compound & system & functional & remark & result \\
\hline
gas-phase reaction CH3NH2 → CH2NH + H2 & - & rev-vdW-DF2//PBE0-D3(BJ) & not checked against measurements & reaction enthalpy at 298 K 102.0 kJ/mol \\
gas-phase CH4 activation by Mo(CO)5 through oxidative addition to yield MoH(CH3)(CO)5 & - & PW6B95-D3(BJ)//ωB97X-D3(BJ) & the same calculation in ωB97M-V missed its lab check on transition metals' reaction enthalpies & reaction enthalpy at 298 K 96.8 kJ/mol \\
gas-phase reaction Pb(NEt2)2 → PbH(NEt2) + EtN=CHMe & - & PBE0-D3(BJ) & not checked against measurements & reaction enthalpy at 298 K 86.7 kJ/mol; reaction entropy at 298 K and 1 bar 190 J/(mol K) \\
the gas-phase reaction In(OMe)3 + HF → InF(OMe)2 + MeOH & - & ωB97M-V//PBE0-D3(BJ) & not checked against measurements & reaction enthalpy at 298 K -38.1 kJ/mol; Gibbs energy of reaction at 298 K and 1 bar -50 kJ/mol; Gibbs energy of reaction at 500 K and 1 bar -59 kJ/mol; Gibbs energy of reaction at 700 K and 1 bar -68 kJ/mol \\
the gas-phase insertion TaI5 + SiCl2 → Ta(SiCl2I)I4 & - & PBE0-D3(BJ)//ωB97X-D3(BJ) & the same calculation in ωB97M-V missed its lab check on transition metals' reaction enthalpies; the bond is only partly broken in the product & reaction enthalpy at 298 K -147.3 kJ/mol \\
gas-phase reaction Si(OEt)4 + HF → SiF(OEt)3 + EtOH & - & ωB97M-V//PBE0-D3(BJ) & not checked against measurements & reaction enthalpy at 298 K -32.9 kJ/mol; Gibbs energy of reaction at 298 K and 1 bar -50 kJ/mol; Gibbs energy of reaction at 500 K and 1 bar -62 kJ/mol; Gibbs energy of reaction at 700 K and 1 bar -74 kJ/mol \\
gas-phase reaction IrF6 + SiH4 → IrHF5 + SiH3F & - & ωB97M(2)//PBE0-D3(BJ) & not checked against measurements & reaction enthalpy at 298 K -127.9 kJ/mol \\
gas-phase ligand-exchange reaction TiF4 + BH3 → TiHF3 + BH2F & - & CCSD(T)//ωB97X-D3(BJ) & not checked against measurements & reaction enthalpy at 298 K 46.7 kJ/mol \\
gas-phase proton-transfer reaction GeH4 + HCl → GeH3Cl + H2 & - & r2SCAN-D4//ωB97X-D3(BJ) & - & reaction enthalpy at 298 K -57.1 kJ/mol \\
gas-phase reaction Al(CH3)2Cl → Al(CH3)2 + Cl & - & CCSD(T)//PBE0-D3(BJ) & not checked against measurements & reaction enthalpy at 298 K 509.1 kJ/mol \\
the gas-phase reaction cyclo[CH2CH2CH2CH2CH2CH2] → cyclo[CH2CH2CH2CH2CHCH] + H2 & - & optB88-vdW//PBE0-D3(BJ) & not checked against measurements & reaction enthalpy at 298 K 105.1 kJ/mol \\
the gas-phase ligand exchange Ru(Me-amd)2(CO)2 + Si2H6 → RuH(Me-amd)(CO)2 + CH3NC(CH3)N(CH3)SiH2SiH3 & Me-amd: N,N'-dimethylacetamidinate & r2SCAN-D4//ωB97X-D3(BJ) (ωB97X-V for some structures) & not checked against measurements & reaction enthalpy at 298 K 13.1 kJ/mol \\